TlNiGaF₆ (No. 149), neutral nickel interstitial, 27-atom cell, chemical potentials of the pure elements by r2SCAN+rVV10 -> E_form 3.17 eV
(110) TiIrCoAl surface (No. 99), 10.6 Å thin film by hybrid DFT (HSE06) (remark: doubtful: it includes the strain energy of another functional's geometry) -> specific surface energy 1.73 J m-2